First-principles data

Q: What does PBEsol give for LaPtPb2Si [I4mm] (+1.2% uniaxial strain along [110])?
A: The electronic density of states near the Fermi level (within about 0.2 eV) is 0.313 states/eV per atom, the strain energy is 0.833 meV atom⁻¹ and the longitudinal stress in uniaxial tension (+) or compression (−) is 0.810 GPa.

Task: estimate the AM05 result for K4Au4SnGe [C2] (on the lattice of K4Au4SnPb).
Answer: electronic density of states near the Fermi level (within about 0.2 eV) 0.270 states/eV per atom

Q: What does r2SCAN+D4 give for cubic CuZn3S4 [P-43m]?
A: The electronic density of states near the Fermi level (within about 0.2 eV) is 0.618 states/eV per atom.

Q: What does HSE03 give for rhombohedral Cd2Cu2Pd [R-3m]?
A: The electronic density of states near the Fermi level (within about 0.2 eV) is 0.267 states/eV per atom.

Q: What does HSE06 give for tetragonal In2GaFe3 [P4/mmm] (remark: doubtful)?
A: The electronic density of states near the Fermi level (within about 0.2 eV) is 0.242 states/eV per atom and the spin polarization near the Fermi level is -25.25 %.

Task: estimate the r2SCAN result for orthorhombic InPd2Sr [Pmma] (-2% isotropic strain within the (001) plane).
Answer: electronic density of states near the Fermi level (within about 0.2 eV) 0.385 states/eV per atom, strain energy 7.826 meV atom⁻¹ and ⟨σ∥⟩ (tension positive) -2.825 GPa

Q: What does r2SCAN+SOC give for cubic Ti3GeO [Pm-3m] (using the Ti3PbO cell parameters)?
A: The electronic density of states near the Fermi level (within about 0.2 eV) is 0.708 states/eV per atom, the maximum local spin moment is 1.005 Bohr magnetons and the maximum absolute m_orb over all atomic sites is 0.011 Bohr magnetons.

Q: What does PBEsol give for tetragonal In3Sc2Ce [P4/mmm]?
A: The electronic density of states near the Fermi level (within about 0.2 eV) is 1.622 states/eV per atom, the arithmetic mean of the Voigt and Reuss shear moduli is 36.12 GPa, the modulus of elasticity (Hill average) is 92.14 GPa, the elastic constant C11 is 89.44 GPa, the elastic constant C12 is 43.79 GPa and the elastic constant C13 is 66.03 GPa.